Simulation summary

| Crystal | Case | Theory | Average QTAIM charge of the O atoms directly bonded to it before the impulse [e] |
|---|---|---|---|
| m-HfO2(-111) fluorinated to 18.3 F atoms/nm² | recoil ejection of HfF from the surface, outward-normal kick to the whole HfF group, 4 Hf-O and 4 Hf-F bonds to the surface, Hf 2.02 Å below the highest atom, 1.31 nm² cell, 0 K | r²SCAN | -1.30 |
| clean MgO(100) after replacing O with 2 Cl at 0.7 nm⁻² | recoil ejection of MgCl from the surface, MgCl kicked as a unit along the outward surface normal, shared ligands included, bound by 4 Mg-O and 3 Cl-Mg bonds, Mg 2.45 Å below the topmost atom, 1.41 nm² supercell, T = 0 K | r²SCAN | -1.67 |